Simulation summary

Mg2Cu4SiGeS6Se2 [Cm] (at 5 GPa) was studied in DFT (PBEsol), where its volume equals 18.3 Å^3/atom.
CdBiO$_{2}$F [P2$_{1}$/m, monoclinic] was studied in vdW-DF2, where its volume equals 18.6 Å^3/atom.
InAl2B2As5 [P1] (P1 order with 50% unlike pairs) was studied in MACE-MPA-0 (machine-learned potential), where its volume equals 20.5 Å^3/atom.
Within N12, VB$_{4}$ [Immm, orthorhombic] is found to have a volume of 7.7 Å^3/atom.